DFT results

We ran r2SCAN meta-GGA on NdPdSn [#62] (remark: 4f levels left out) and found that its theoretical band gap is 0.0 eV.